| compound | symmetry | theory | result |
|---|---|---|---|
| GaAl3P3Sb | Amm2, orthorhombic | MACE-MPA-0 (machine-learned potential) | VRH shear modulus G 37.62 GPa; Young's modulus (Voigt–Reuss–Hill average) 97.85 GPa; ν_VRH 0.300; empirical Vickers hardness estimate 5.681 GPa; speed of sound (longitudinal, polycrystalline) 6.273 km s⁻¹; S-wave velocity of the polycrystalline material 3.351 km s⁻¹ |
| Ba2BiI | R-3m, rhombohedral | vdW-DF-cx | CBM effective mass 0.18 m_0 |
| CdZn4S4Se | R3m, rhombohedral | PET-OMAD-S (machine-learned potential) | elastic constant C44 24.45 GPa; ν_VRH 0.317; speed of sound (longitudinal, polycrystalline) 4.790 km s⁻¹; S-wave velocity of the polycrystalline material 2.478 km s⁻¹; Debye temperature from elastic constants 300.2 K |
| Mg3Ti4Al | P4/mmm, tetragonal | PBEsol+SOC | density of states N(E) averaged over approximately EF ± 0.2 eV 0.917 states/eV per atom |